interstitial hydrogen near the interface of an Al2O3 layer on In-terminated InP(001), 6.1 Å into the InP from interface 2, the lower cation-terminated (001) face of InP against Al2O3, bonded to 1 P at charge +1, bonded to 1 In at charge -1 / TASK (remark: one site in one model; its depth differs with its charge; the same calculation in HSE06 missed its lab check) / (+1/-1) charge transition level above the VBM of InP: 1.13 eV